CaAg2Au8 (C2/m)
functional: r²SCAN
worst-axis ρ_0λ: 16.9 ×10⁻¹⁶ Ω m²

MnNiP4 (P2/m)
functional: r²SCAN
E_f: -0.4 eV/atom